First-principles data

crystal; symmetry; system; theory; remark; result
reaction MoCpN* → Mo(Cp)* + N* on Mo/N-terminated β-Mo2N(001); -; -; rev-vdW-DF2; this method puts whole depositions too far uphill; reaction energy with each species adsorbed separately 0.10 eV
polar o-ZrO2 with 3.12% of the cations replaced by Sr and 1.56% of the O sites left vacant as compensation; -; (111) thin film under +3% epitaxial strain, equal biaxial, one Zr31SrO63 SQS supercell, single-domain, Cartesian 1 along the longest lattice vector of the polar cell, 3 along +P with fluorite as the zero of polarization; LDA; not checked against measurements; "33 component of the piezoelectric stress tensor e -1.43 C m⁻²; 31 component of the piezoelectric stress tensor e -1.00 C m⁻²; 32 component of the piezoelectric stress tensor e -2.34 C m⁻²; 15 component of the piezoelectric stress tensor e -0.09 C m⁻²; 24 component of the piezoelectric stress tensor e 1.21 C m⁻²"
hydroxylated (101) face of α-cristobalite SiO2 with 4.9 OH nm⁻² present as single silanols; -; "band of the O-H stretch of OH bonded to Hf (the highest in wavenumber of 3 such; one mode per cell) at the reacting site before the step Hf-O-H* + SiH3(NiPr2) → Hf-O-SiH3* + HNiPr2 (earlier: HfCl4 binds at O-H and loses Cl as HCl, then H2O replaces the grafted group's Cl with OH, releasing HCl (three times)), supercell cross-section 1.6 nm²"; PBEsol; -; average interatomic distance in the bonds that stretch 0.964 angstrom
ruthenium; #194; silver on a ruthenium site at an I1-type (0001) stacking fault; r2SCAN; "this method missed its lab check; the reference site may not be converged"; change in fault energy per 1% of sites, estimated for a dilute random solid solution -19.1 mJ/m²
post-reactive complex in the gas-phase abstraction reaction of MoOCl3 with CH3 to give MoOCl2 and CH3Cl; -; on the triplet surface; ωB97X-D3(BJ); -; "interatomic distance R(Mo-Cl) for the bond cleaved during the reaction 2.59 angstrom; Mo–Cl Mayer BO (bond cleaved in the reaction) 0.39; r(C–Cl) for the bond made in the reaction 1.79 angstrom; carbon-chlorine bond order from Mayer analysis for the bond that the reaction forms 0.90"
cubic diamond (carbon); -; K substitutional (K_C), charge state +1, 2 unpaired electrons; PBEsol; "from a small supercell, whose images affect the defect strongly; rough, as it relaxed to another structure than r2SCAN's; that move may be an artifact of one k-point; rough, as its distortion may be an artifact of one k-point"; "smallest eigenvalue of the on-site force-constant matrix of K 16.0 eV/Å²; on-site force constant of K along the intermediate principal axis 20.8 eV/Å²; maximum principal value of the onsite force-constant tensor Φii of the potassium atom 39.6 eV/Å²"
β-Si3N4(0001) with 6.0 NH2 and 6.0 NH per nm², after replacing 2.0 NH2 per nm² by Br; -; 1.50 nm² cell; RPBE//r2SCAN+rVV10; -; vacuum potential energy step change from the unmodified surface, relative to the deep-slab potential 0.92 eV
gas-phase dissociative ionization e⁻ + SiH3CH2SiH2Me → SiH2Me⁺ + CH2SiH3 + 2 e⁻; -; parent molecule: 1,3-disilabutane; CCSD(T)//ωB97X-D3(BJ); not checked against measurements; reaction threshold energy from thermochemistry at 0 K 11.15 eV
B* on Si-terminated CoSi2(111); -; lowest-energy site at a coverage of 2.0 B/nm²; rev-vdW-DF2; -; "lowest of three vibrational eigenfrequencies with only the B atom free to move 314 cm^-1; B vibrational frequency (second highest of three modes, frozen lattice) 322 cm^-1; frequency ν of the stiffest of the three localized B modes with the host held fixed 560 cm^-1"
molybdenum disilicide; #139; In dopant on a Mo site (In_Mo); RPBE; "not checked against measurements; may not be converged with the cell's size"; "E_f − E_f,min for In sites, Mo-rich limit bounded by zero native defect formation energy 6.34 eV; E_f − E_f,min for In sites, Si-rich limit bounded by zero native defect formation energy 0.00 eV; ΔEf relative to the most stable In site (midpoint chemical potentials) 2.32 eV"
one N atom replacing one O atom in amorphous In-Zn oxide (In:Zn atomic ratio 1:3); -; O site originally coordinated by two Zn at 1.99 and 2.02 Å and two In at 2.13 and 2.30 Å; r2SCAN; "a learned potential made the glass; not checked against measurements, and a related check on crystals missed; a single hole may be bound too weakly; one site in one model; the holes would rather be in the valence band"; effective electron–electron correlation energy U 0.43 eV
non-crystalline In–Ga–Zn oxide with [In]:[Ga]:[Zn] = 2:3:1; -; "In atom (neighbours O at 2.08, 2.20, 2.25, 2.32, 2.33 and 2.34 Å; nearest metal Ga at 3.04 Å; 4.57 Å from the defect) at an O vacancy (charge +1; the missing O was bonded to 2 In and 2 Ga; nearest metals Ga at 1.9 Å, In at 2.3 Å, Ga at 2.5 Å, In at 2.8 Å and In at 3.6 Å)"; r2SCAN; "not checked against measurements; a learned potential made the glass; it may ionize in a larger cell; this method's Ga and In couplings were 30 to 70% too small in two measured radicals; the isotropic part lacks core polarization; this form is never the stable one in HSE06"; "isotropic hyperfine constant A_iso of ¹¹⁵In 74.3 MHz; weakest principal hyperfine coupling to the indium-115 nucleus 73.5 MHz; ¹¹⁵In hyperfine coupling tensor principal component (intermediate in magnitude) 73.6 MHz; largest-magnitude principal value of the ¹¹⁵In hyperfine tensor 75.8 MHz"
cyclohexene adsorbed on hydroxylated α-Al2O3(0001), with 15.3 bridging OH per nm²; -; coverage 0.73 × 10¹⁴ cm⁻², molecular state; r2SCAN+rVV10; -; shortest non-bonded adsorbate C to surface H distance 2.40 angstrom
gas-phase reaction GaMe2(vinyl) → GaHMe2 + C2H2; -; -; r2SCAN-D4//PBE0-D3(BJ); not checked against measurements; 298 K reaction enthalpy 181.5 kJ mol⁻¹
Si vacancy near the interface of SiO2 on 4H-SiC(11-20); -; 4H-SiC side of interface 2, depth 6.8 Å, site with 4 C neighbors; HSE06; "one site in one model; shallow levels aren't counted; the defect moves or rebonds away from this site"; "stable charge state at the VBM of 4H-SiC 2 e; q(EF = EC), 4H-SiC -3 e"
InGaZnO4 (amorphous, low density, 4.75 g/cm³); -; "O atom (bonded to 2 In and 1 Ga; to 2 In, 1 Ga and 1 Zn without the defect; 3.18 Å from the defect) at an O vacancy holding two H (charge 0; as two H on metals; the missing O was bonded to 1 In and 3 Zn; nearest metals Zn at 1.9 Å, In at 2.0 Å, Zn at 2.1 Å, Zn at 2.9 Å and Zn at 3.1 Å)"; r2SCAN; "not checked against measurements; a learned potential made the glass; with the core hole its sign may differ"; "initial-state O 1s core-level shift (CLS) from the mean O binding energy in the defect-free film -0.16 eV; initial-state O 1s core-level binding energy shift relative to the same atom in the defect-free structure -0.29 eV"
adsorbed HF on Co(0001); -; -; optB88-vdW//rev-vdW-DF2; the same calculation in rev-vdW-DF2 missed its lab check; adsorption energy E_ads (negative = bound) -0.19 eV
gas-phase dissociative ionization e⁻ + MeCH=NH → HCNH⁺ + CH3 + 2 e⁻; -; parent molecule: ethanimine; r2SCAN-D4//ωB97X-D3(BJ); -; reaction threshold energy from thermochemistry at 0 K 10.83 eV
gas-phase electron-impact dissociative ionization e + LaCl3(NH3) → LaCl3⁺ + NH3 + 2e; -; -; CCSD(T)//ωB97X-D3(BJ); not checked against measurements; reaction threshold energy from thermochemistry at 0 K 11.43 eV
Pbca-HfO2 (antipolar orthorhombic polymorph); -; coherent with the (111) plane of the polar phase at +2% biaxial strain, in its own most stable orientation; PBEsol; not checked against measurements; "shortest axis of the pseudocubic unit cell 5.045 angstrom; intermediate edge length of the pseudocubic cell 5.082 angstrom; longest pseudocubic lattice parameter 5.264 angstrom"
the gas-phase dissociative electron attachment e⁻ + nPrCOOH → nPr⁻ + HOCO; -; parent molecule: butyric acid; ωB97M-V//ωB97X-D3(BJ); not checked against measurements; reaction threshold energy from thermochemistry at 0 K 4.12 eV
silicon; -; Si self-interstitial (Si_i), most stable configuration of each charge state; HSE06; -; "defect level E(+2/0) − Ev, hydrostatic strain with ΔV/V₀ = -1.5% 0.635 eV; defect level E(+2/0) − Ev, hydrostatic strain with ΔV/V₀ = +1.5% 0.635 eV; ε(+2/0) − E_VBM at -2% (001) biaxial strain, lowest-energy orientation 0.519 eV; ε(+2/0) − E_VBM at +2% (001) biaxial strain, lowest-energy orientation 0.436 eV; ε(+2/0) − E_VBM for the lowest-energy orientation under [110] uniaxial stress at -1% strain 0.539 eV; ε(+2/0) − E_VBM for the lowest-energy orientation under [110] uniaxial stress at +1% strain 0.561 eV"
pentatungsten trisilicide; #140; off-stoichiometric, +0.2 at.% W; RPBE + transition-state theory with r2SCAN vibrations; "the same calculation in r2SCAN missed its lab check on diffusion in compounds; leaves out a mechanism that could be faster; a lower path may exist"; "Ea of Si net-transport diffusivity (not tracer) at 300 °C, ∥ c 1.40 eV; log₁₀ of the c-axis Si diffusivity for net mass transport (not the tracer diffusivity) in cm²/s at 100 °C -23.0; log₁₀ of the c-axis Si diffusivity for net mass transport (not the tracer diffusivity) in cm²/s at 300 °C -16.4; log₁₀ of the c-axis Si diffusivity for net mass transport (not the tracer diffusivity) in cm²/s at 400 °C -14.6"
non-crystalline In–Ga–Zn oxide with [In]:[Ga]:[Zn] = 5:1:3; -; "O atom (bonded to 3 In and 1 Zn; 3.38 Å from the defect) at interstitial H (charge +1; as a hydroxyl; nearest metals Zn at 2.2 Å, Ga at 2.5 Å, In at 2.7 Å, In at 2.7 Å and In at 2.7 Å)"; r2SCAN; "not checked against measurements; a learned potential made the glass; the structure isn't a minimum in HSE06; without the cell's charged background, about 0.2 eV higher per unit of positive charge; with the core hole its sign may differ"; "initial-state O 1s core-level shift (CLS) from the mean O binding energy in the defect-free film 0.01 eV; initial-state O 1s core-level binding energy shift relative to the same atom in the defect-free structure 0.20 eV"
SiH2CH2CHCH2 adsorbed on Ni-terminated δ-Ni2Si(100) (axes b < a < c); -; -; r2SCAN+rVV10//rev-vdW-DF2; the same calculation in rev-vdW-DF2 missed its lab check; ΔEf (vs. CH4(g), SiH4(g), H2(g)) 0.29 eV
bare Mo(110); -; band of the symmetric N-H stretch of NH2 bonded to two Mo (one mode per cell) at the reacting site after the step NH3 → NH2* + H* (NH3 dissociates at a bond to H), 1.1 nm² cell; rev-vdW-DF2; "such values missed their lab check in r2SCAN+rVV10; the product may have lower forms"; harmonic vibrational frequency 3310 cm^-1
iridium; #225; interstitial N paired with Al substituting for Ir, 108-site cell, d_pair = 3.24 Å, 2 host neighbors in common, CN(N–Ir) = 4; r2SCAN; -; minimum N-Ir distance 1.90 angstrom
the reaction Al(C2H5)3Cl* + TiCl3* → Al(C2H5)2Cl* + Ti(C2H5)Cl3* on Al-terminated γ-TiAl(110); -; -; harmonic transition-state theory on optB88-vdW//rev-vdW-DF2; "the same calculation in rev-vdW-DF2 missed its lab check on barriers; the barrier may be too low, as DFT didn't follow the whole path"; "lg(kf/s⁻¹) at 200 °C, site-normalised, unit coverages 9.0; lg(kf/s⁻¹) at 300 °C, site-normalised, unit coverages 9.6; lg(kf/s⁻¹) at 400 °C, site-normalised, unit coverages 10.1; log10 of the reverse reaction rate per site in s⁻¹ at unit coverages and 300 °C 5.5"
(Ca, Ge)-codoped AlN in the rocksalt structure (8.33% and 8.33% of cation sites, respectively); -; zero external stress, random alloy modelled by one Al40Ca4Ge4N48 SQS; r2SCAN+rVV10; this method missed its lab check; energy relative to the wurtzite phase 350.7 meV per formula unit
zinc-blende AlP; F-43m; Si on P's site; DD-RSH-CAM; this method missed its lab check on levels; "no-phonon line energy for electron trapping by the defect in charge state 0 1.62 eV; relaxation energy for electron capture in charge state 0 0.40 eV; average phonon energy for electron capture in charge state 0 46 meV; lower bound on the Huang–Rhys factor S for electron capture in charge state 0 8.7; classical ΔEb for nonradiative electron capture at charge 0 0.92 eV; luminescence peak if a centre of charge 0 captures an electron radiatively 1.22 eV"
SiGe (F-43m) with Ga on 3.7% of the Ge sites (8.7×10²⁰ cm⁻³); -; ordered alloy, periodic array of neutral dopants, at the undoped r2SCAN lattice, no spin-orbit coupling; HSE06 on r2SCAN geometries; this method missed its lab check; "calculated bandgap shift of the undoped host with the same number of holes and a uniform compensating background -0.012 eV; optical effective mass m*_opt of the dopant-free host with as many holes and a uniform neutralizing background 0.326 m_e; unscreened ħω_p (undoped host, same hole concentration in jellium) 1.92 eV"
aluminum nitride; -; Se dopant on a N site (Se_N); r2SCAN; "this charge state isn't settled; may be far off, from a poor partition"; Bader charge of the Se atom in charge state -1 -1.69 e